{"compound": "elementary step SiH₂Cl₂* → SiHCl₂* + H* on the Si termination of NiSi₂(111) at 8.7 nm⁻² Cl precoverage", "system": "A = 1.15 nm²", "method": "optB88-vdW//rev-vdW-DF2", "remark": "the same calculation in rev-vdW-DF2 missed its lab check on clean surfaces' barriers; the surface itself rearranges; it binds differently on the clean surface", "transition-state energy relative to that on the clean surface, both referenced to the gas phase [eV]": 1.55}
{"compound": "reaction Ru(Me-amd)2(CO)2* → Ru(Me-amd)2(CO)* + CO* on Ru(10-15) precovered with 5.9 O per nm²", "system": "1.69 nm² cell, Me-amd: N,N'-dimethylacetamidinate", "method": "rev-vdW-DF2", "remark": "this method missed its lab check on clean surfaces' barriers; the layer rearranges into a higher form than its reference, and a lower one may exist; the search may have missed a lower arrangement of the layer; only an estimate, as no saddle converged; it binds differently on the clean surface", "transition-state energy relative to that on the clean surface, both referenced to the gas phase [eV]": 1.96}
{"compound": "dissociation of adsorbed CH₂C(O)CHCCH into adsorbed CH₂CCHCCH and O on Al/Ir-terminated IrAl(110) with 11.7 preadsorbed Al atoms per nm²", "system": "A = 1.02 nm²", "method": "r2SCAN+rVV10//rev-vdW-DF2", "remark": "the same calculation in rev-vdW-DF2 missed its lab check on clean surfaces' barriers", "transition-state energy relative to that on the clean surface, both referenced to the gas phase [eV]": -0.68}
{"compound": "Mo((CH₃)₃CN)2(N(CH₃)₂)2* → Mo((CH₃)₃CN)(N(CH₃)₂)2* + (CH₃)₃CN* on Mo(321) at an Al precoverage of 5.4 nm⁻²", "system": "A = 1.67 nm²", "method": "RPBE//rev-vdW-DF2", "remark": "the clean surface's value is doubtful", "transition-state energy relative to that on the clean surface, both referenced to the gas phase [eV]": 1.16}
{"compound": "SiCl₄* scission to SiCl₃* + Cl* on Si-terminated Mo₃Si (110) precovered by 7.4 Cl nm⁻²", "system": "A = 1.35 nm²", "method": "r2SCAN+rVV10//rev-vdW-DF2", "remark": "the same calculation in rev-vdW-DF2 missed its lab check on clean surfaces' barriers; the layer rearranges into a higher form than its reference, and a lower one may exist; the clean surface's value is doubtful", "transition-state energy relative to that on the clean surface, both referenced to the gas phase [eV]": 1.66}
{"compound": "SiH₂I₂* → SiH₂I* + I* step on Si-terminated t-MoSi₂(112) at a C₆H₆ precoverage of 1.8 nm⁻²", "system": "A = 1.65 nm²", "method": "optB88-vdW//rev-vdW-DF2", "remark": "the same calculation in rev-vdW-DF2 missed its lab check on clean surfaces' barriers; the clean surface's cell may differ in width", "transition-state energy relative to that on the clean surface, both referenced to the gas phase [eV]": 0.00}
{"compound": "the reaction Ru(tmm)(CO)3* → Ru(tmm)(CO)2* + CO* on Al-terminated RuAl(100) precovered with 14.9 Al per nm²", "system": "1.61 nm² cell, tmm: trimethylenemethane", "method": "optB88-vdW//rev-vdW-DF2", "remark": "the same calculation in rev-vdW-DF2 missed its lab check on clean surfaces' barriers; the saddle has no imaginary mode on a rigid slab; the surface itself rearranges; the layer is metastable; it binds differently on the clean surface", "transition-state energy relative to that on the clean surface, both referenced to the gas phase [eV]": -1.23}
{"compound": "O loss from adsorbed HCOOH to give CHOH* and O* on Ir(211) after preadsorption of 1.6 C5H5 per nm²", "system": "A = 1.82 nm²", "method": "rev-vdW-DF2", "remark": "this method missed its lab check on clean surfaces' barriers; the clean surface's cell may differ in width", "transition-state energy relative to that on the clean surface, both referenced to the gas phase [eV]": 0.03}
{"compound": "Si₃H₈* → SiH₃SiHSiH₃* + H* on CsCl-type RuSi(110), Ru/Si termination, 2.1 C(CH2)3 per nm² precoverage", "system": "0.97 nm² cell, tmm: trimethylenemethane", "method": "RPBE//rev-vdW-DF2", "remark": "the barrier may be far too high, as the path may not begin at the reactant's lowest pose; the clean surface was searched harder than the layer", "transition-state energy relative to that on the clean surface, both referenced to the gas phase [eV]": 1.03}
{"compound": "the reaction TaBr5* → TaBr4* + Br* on Al-terminated Al3Ta(110) precovered with 3.6 CH3CH(CH2)CH3 per nm²", "system": "1.4 nm² cell", "method": "RPBE//rev-vdW-DF2", "remark": "the layer rearranges into a higher form than its reference, and a lower one may exist; it binds differently on the clean surface", "transition-state energy relative to that on the clean surface, both referenced to the gas phase [eV]": 2.58}
{"compound": "reaction Al(N(CH3)2)3* → Al(N(CH3)2)2* + N(CH3)2* on Al-terminated θ-CuAl2(001) precovered with 6.6 I per nm²", "system": "A = 1.83 nm²", "method": "rev-vdW-DF2", "remark": "this method missed its lab check on clean surfaces' barriers; the surface itself rearranges; only an estimate, as no saddle converged; it binds differently on the clean surface; further bonds break past the saddle", "transition-state energy relative to that on the clean surface, both referenced to the gas phase [eV]": 5.07}
{"compound": "iodine transfer to the surface (SiH₂I₂* → SiH₂I* + I*) on Si-terminated NbSi₂(10-12) with an initial Si adatom density of 13.7 nm⁻²", "system": "A = 1.53 nm²", "method": "RPBE//rev-vdW-DF2", "remark": "the layer has a lower arrangement that the search missed; it binds differently on the clean surface", "transition-state energy relative to that on the clean surface, both referenced to the gas phase [eV]": 1.02}
{"compound": "reaction Al(N(CH3)2)3* → Al(N(CH3)2)2* + N(CH3)2* on Al/Ni-terminated NiAl(110) precovered with 2.4 dmap per nm²", "system": "1.64 nm² cell, dmap: 1-dimethylamino-2-propoxide", "method": "r2SCAN+rVV10//rev-vdW-DF2", "remark": "the same calculation in rev-vdW-DF2 missed its lab check on clean surfaces' barriers; the layer has a lower arrangement that the search missed; the surface itself rearranges; the layer rearranges into a higher form than its reference, and a lower one may exist", "transition-state energy relative to that on the clean surface, both referenced to the gas phase [eV]": 2.08}
{"compound": "the reaction Rh(MeCp)(chd)* → Rh(MeCp)* + chd* on Rh(111) precovered with 10.2 H per nm²", "system": "1.57 nm² cell, chd: 1,3-cyclohexadiene", "method": "rev-vdW-DF2", "remark": "this method missed its lab check on clean surfaces' barriers; the saddle is mainly another motion than the bond's breaking; the clean surface's value is doubtful", "transition-state energy relative to that on the clean surface, both referenced to the gas phase [eV]": 0.57}
{"compound": "splitting of surface-bound SiH₃N(CH₃)₂ into adsorbed SiH₂N(CH₃)₂ and one hydrogen adatom on the silicon-terminated (112) face of tetragonal WSi₂ precovered with 14.5 fluorine atoms per square nanometer", "system": "A = 1.24 nm²", "method": "optB88-vdW//rev-vdW-DF2", "remark": "the same calculation in rev-vdW-DF2 missed its lab check on clean surfaces' barriers; the layer has a lower arrangement that the search missed; the surface itself rearranges; the layer rearranges into a higher form than its reference, and a lower one may exist; may include a further rebuilding of the surface; it binds differently on the clean surface", "transition-state energy relative to that on the clean surface, both referenced to the gas phase [eV]": 1.09}
{"compound": "the reaction Ni(dmap)2* → Ni(CH3N(CH3)CH2C(CH3)O)(dmap)* + H* on Ni/Si-terminated NiSi(111) precovered with 3.9 CH3 per nm²", "system": "1.54 nm² cell, dmap: 1-dimethylamino-2-propoxide", "method": "RPBE//rev-vdW-DF2", "remark": "the barrier may be far too high, as the path may not begin at the reactant's lowest pose; the layer rearranges into a higher form than its reference, and a lower one may exist; the clean surface was searched harder than the layer; it binds differently on the clean surface", "transition-state energy relative to that on the clean surface, both referenced to the gas phase [eV]": 3.80}
{"compound": "elementary step TaI₅* → TaI₄* + I* on the Si termination of TaSi₂(10-12) at 7.9 nm⁻² Cl precoverage", "system": "A = 1.53 nm²", "method": "RPBE//rev-vdW-DF2", "remark": "the surface itself rearranges; counts from the reactant's rearranged layer; the top may be too high, as its layer is in a higher form than the reactant's; may include a further rebuilding of the surface; the clean surface was searched harder than the layer; only an estimate, as no saddle converged; it binds differently on the clean surface; the clean surface's value is doubtful", "transition-state energy relative to that on the clean surface, both referenced to the gas phase [eV]": 2.08}
{"compound": "reaction SiH2I2* → SiH2I* + I* on Si-terminated IrSi(011) (axes b < a < c) precovered with 2.5 CH2CHCH2 per nm²", "system": "A = 1.57 nm²", "method": "rev-vdW-DF2", "remark": "this method missed its lab check on clean surfaces' barriers; the saddle is mainly another motion than the bond's breaking; it binds differently on the clean surface; the clean surface's value is doubtful", "transition-state energy relative to that on the clean surface, both referenced to the gas phase [eV]": 0.81}
{"compound": "the reaction SiH3CH3* → CH3* + SiH3* on Ni-terminated δ-Ni2Si(100) (axes b < a < c) precovered with 2.9 PF3 per nm²", "system": "1.05 nm² cell", "method": "r2SCAN+rVV10//rev-vdW-DF2", "remark": "the same calculation in rev-vdW-DF2 missed its lab check on clean surfaces' barriers; the barrier may be too high, as the path starts above the reactants' lowest state; the layer rearranges into a higher form than its reference, and a lower one may exist; the clean surface's value is doubtful", "transition-state energy relative to that on the clean surface, both referenced to the gas phase [eV]": 0.65}
{"compound": "reaction SiH₃CH₃* → CH₃* + SiH₃* on the Co/Si termination of CoSi(100) precovered by Cp at 1.9 per nm²", "system": "A = 1.56 nm²", "method": "optB88-vdW//rev-vdW-DF2", "remark": "the same calculation in rev-vdW-DF2 missed its lab check on clean surfaces' barriers; the clean surface was searched harder than the layer; the clean surface's cell may differ in width; the clean surface's value is doubtful", "transition-state energy relative to that on the clean surface, both referenced to the gas phase [eV]": 0.19}
{"compound": "reaction Pt(CH3)3(Cp)* → Pt(CH3)2(Cp)* + CH3* on Si-terminated PtSi(011) (axes b < a < c) precovered with 2.5 H per nm²", "system": "A = 1.58 nm²", "method": "r2SCAN+rVV10//rev-vdW-DF2", "remark": "the same calculation in rev-vdW-DF2 missed its lab check on clean surfaces' barriers; only an estimate, as no saddle converged; it binds differently on the clean surface", "transition-state energy relative to that on the clean surface, both referenced to the gas phase [eV]": 0.18}
{"compound": "surface step SiH₃N(CH₃)₂* → N(CH₃)₂* + SiH₃* on Si-terminated C54-TiSi₂(111) with a preadsorbed Cl coverage of 10.3 nm⁻²", "system": "A = 1.36 nm²", "method": "RPBE//rev-vdW-DF2", "remark": "the layer has a lower arrangement that the search missed; the barrier may be too high, as the path starts above the reactants' lowest state; the surface itself rearranges; counts from the reactant's rearranged layer; the top may be too high, as its layer is in a higher form than the reactant's; may include a further rebuilding of the surface; DFT didn't follow the whole path; it binds differently on the clean surface; the clean surface's value is doubtful", "transition-state energy relative to that on the clean surface, both referenced to the gas phase [eV]": 3.57}
{"compound": "Ti(CH₃)Cl₃* dissociation to TiCl₃* and CH₃* on the Al-terminated Al₃Ti(110) surface at a precoverage of 17.9 Ti nm⁻²", "system": "A = 1.4 nm²", "method": "r2SCAN+rVV10//rev-vdW-DF2", "remark": "the same calculation in rev-vdW-DF2 missed its lab check on clean surfaces' barriers; the saddle has no imaginary mode on a rigid slab; the surface itself rearranges; may include the slab's own magnetism; the clean surface was searched harder than the layer", "transition-state energy relative to that on the clean surface, both referenced to the gas phase [eV]": -4.74}